Simulation summary

Q: What does r2SCAN+rVV10 give for initially bare α-Al2O3(0001), after adsorbing 0.7 HBr per nm² (1.37 nm² cell)?
A: The mean net atomic charge (Bader) of added Br with 1 Al neighbours is -0.83 e and the ⟨d(Br–Al)⟩ for added Br bonded to 1 Al is 2.282 angstrom.

Q: What does r2SCAN+rVV10 give for initially bare m-HfO2(-111) after substitution of 10.7 O/nm² by 2 F per O removed (1.31 nm² surface cell) (remark: a rebuilt layer, which a real surface needn't reach)?
A: The mean net atomic charge (Bader) of added F with 2 Hf neighbours is -0.74 e and the ⟨d(F–Hf)⟩ for added F bonded to 2 Hf is 2.104 angstrom.

Q: What does r2SCAN+rVV10 give for the clean Ir(111) surface after uptake of 23.6 H atoms/nm² (0.76 nm² surface cell)?
A: The mean net atomic charge (Bader) of added H with 1 Ir neighbours is -0.05 e and the ⟨d(H–Ir)⟩ for added H bonded to 1 Ir is 1.580 angstrom.

Task: estimate the r2SCAN+rVV10 result for an InP(110) slab with 4.1 HBr per nm² adsorbed on its originally bare surface (1.47 nm² surface cell).
Answer: mean net atomic charge (Bader) of added H with 1 P neighbours -0.43 e and ⟨d(H–P)⟩ for added H bonded to 1 P 1.414 angstrom